First-principles data

Calculations on CaNb$_2$N$_4$ (Cmcm, orthorhombic) with r2SCAN+SOC yield a r2SCAN+SOC band gap of 0.53 eV.
With DFT (r2SCAN), we obtain for Ti$_2$Ni$_3$PdAl$_2$ (P-4m2, tetragonal) a shear modulus of elasticity of 55.8 GPa, a Young's modulus of elasticity of 152 GPa, a Poisson coefficient of 0.36, a density of 6.82 g/cm^3, a hydrostatic bulk modulus of 179 GPa and an A$_U$ of 1.1.
Calculations on CaGeF6 (Fm-3m) with DFT (r2SCAN) yield a conduction-band effective mass of 0.69 mₑ.
With DFT (r2SCAN), we obtain for Ba$_2$Pd$_4$GaSn$_3$ (P-4m2, tetragonal) a free-carrier plasma energy without interband screening of 4.21 eV, a smallest eigenvalue of the unscreened plasma frequency tensor of 3.26 eV, a lowest volume plasmon energy E$_p$ of 11.33 eV, a localized surface plasmon resonance quality factor −ε$_1$/ε$_2$ at 633 nm of 1.0, a total solar absorptance of an opaque surface of 35 % and a luminous transmittance T$_{lum}$ for a 10 nm thin film of 45 %.
With r2SCAN+rVV10, we obtain for YPSe$_2$S$_2$ (P-1, triclinic) a ΔE$_{hull}$ of 5 meV/atom, a cohesive energy of the solid of 4.35 eV per atom and a density of 3.82 g/cm^3.
Calculations on C$_8$H$_2$Mn$_2$O$_6$ (R-3, rhombohedral) with hybrid DFT (HSE06) yield a calculated band gap of 2.9 eV.
With DFT (r2SCAN), we obtain for BaNi4As2 (R-3m) an average QTAIM atomic volume of Ba of 26.5 Å3, an average QTAIM atomic volume of Ni of 11.9 Å3 and an average QTAIM atomic volume of As of 20.4 Å3.
With DFT (r2SCAN), we obtain for Ag3Zn7 (C2/m) an imaginary part of the interband dielectric function at 3 eV of 7.5 and an imaginary part of the interband dielectric function at 5 eV of 2.5.
With hybrid DFT (HSE06), we obtain for Co$_8$IrS$_8$ (Fm-3m, cubic) a calculated band gap of 0.0 eV.
Calculations on TiTa2O6 (C2/m) with r2SCAN+U yield a stiffness matrix element C$_{44}$ of 69.6 GPa, a stiffness matrix element C$_{55}$ of 129 GPa, a stiffness matrix element C$_{66}$ of 65.7 GPa, a stiffness matrix element C$_{15}$ of -48.2 GPa, a stiffness matrix element C$_{25}$ of 62.7 GPa and a stiffness matrix element C$_{35}$ of -38.9 GPa.
Calculations on InSn (P4/mmm, tetragonal) with DFT (r2SCAN) yield a number of electrons in occupied 5s states per In atom of 1.4, an occupied In 5s band centre relative to E$_F$ of -4.44 eV, a number of electrons in occupied 5p states per In atom of 1.7, an occupied In 5p band centre relative to E$_F$ of -3.83 eV, a number of electrons in occupied 5s states per Sn atom of 1.6 and an occupied Sn 5s band centre relative to E$_F$ of -6.52 eV.
With r2SCAN+rVV10, we obtain for C$_{13}$H$_{12}$Br$_2$N$_4$OPb (P-1, triclinic) a conduction-band effective mass of 3.20 mₑ.